PtSSe on Mo0.5W0.5Se2 was studied in HSE06 with r2SCAN's spin-orbit shift, where its theoretical lower sheet's gap equals 1.76 eV and its theoretical upper sheet's gap equals 2.11 eV.
Within HSE06 with r2SCAN's spin-orbit shift, 1L-hafnium diselenide/1L-WSSe is found to have a theoretical lower sheet's gap of 1.90 eV and a theoretical upper sheet's gap of 1.13 eV.